According to r²SCAN with HSE06's shift, amorphous Hf67Al27Zr6 oxide (remark: a learned potential made the glass) has a theoretical optical band gap (Tauc) of 5.48 eV and an optical constant n at 633 nm of 2.039.
According to r²SCAN with HSE06's shift, glassy In18.3Sn8.8Zr4.6W3.5O64.8 (remark: a learned potential made the glass) has a theoretical optical band gap (Tauc) of 3.21 eV and an optical constant n at 633 nm of 2.115.